1. Al3NAs2 in #119: HSE06 computed smallest direct gap 0.982 eV
2. In2Se5 in I4/m: r2SCAN mean electronic relative permittivity 9.085, long-wavelength refractive index (mean over directions) 3.014
3. PbCd5Te2S4 in #1: PBEsol mean distance from Te to its 4 nearest neighbours 2.841 Å
4. Ba2PbF6 in Immm, -0.8% biaxial strain in the (010) plane: PBEsol volume 18.4 Å³ per atom
5. BiVO4 in C2/m, on the lattice of InVO4: HSE06 lowest optical phonon at the zone centre (negative if imaginary) -92.73 cm⁻¹
6. Mn3AuN in #115: PBEsol formation energy -0.29 eV per atom
7. CaCo2SiSb in I4mm, -1.2% biaxial strain in the (001) plane: LDA computed band gap 0.00 eV
8. Ag3O2 in #166: LDA volume 15.2 Å³ per atom
9. Ru2RhNiAl4 in #25, -3% uniaxial deformation along [100]: r2SCAN phonon-limited resistivity at 300 K 4.9 μΩ cm
10. Zr3SnO in #221: HSE06 computed band gap 0.00 eV
11. KIrS2 in #194: r2SCAN volume 20.1 Å³ per atom
12. W2Al in #140: r2SCAN formation energy 0.18 eV per atom
13. CsTlCu2Cl4 in I222: r2SCAN hole mass (harmonic mean over directions) 2.193 m_e
14. InAlN2 in #26, ε_biax = -2.4% in the (010) plane: PBEsol computed smallest direct gap 1.411 eV; vs experiment: Al0.5In0.5N (alloy, wurtzite, P63mc): optical gap 2.56 eV (film, sputtered on sapphire, degenerate n-type 10^20-10^21 cm-3, Burstein-Moss shifted)
15. SrMg2As2 in I4/mmm: PBEsol+D3(BJ) bulk modulus 51 GPa
16. MoNb5N6 in #189: HSE06 density of states within about 0.4 eV of the Fermi level 0.137 states/eV per atom
17. CaAuO2 in #12: PBEsol static dielectric constant 17.7
18. Tl2PdCl3Br in #38: MACE-MPA-0 (machine-learned potential) formation energy -0.91 eV per atom
19. In2Te in C2/m: HSEsol volume 29.8 Å³ per atom
20. ScRuNiAl in #216: HSE06 (remark: without LO-TO splitting) highest zone-center phonon 311 cm⁻¹
21. Ge5SiC2 in #160: r2SCAN formation energy 0.50 eV per atom
22. Na2SrO2 in P-3m1: RPA@r²SCAN (remark: doubtful: it includes the strain energy of another functional's geometry) formation energy -2.05 eV per atom
23. Cd2Al in #65, using the Zn2Al cell parameters: PET-OMAD-S (machine-learned potential) (remark: without LO-TO splitting) highest zone-center phonon 333 cm⁻¹
24. InAlPAs in #9: r2SCAN volume 24.1 Å³ per atom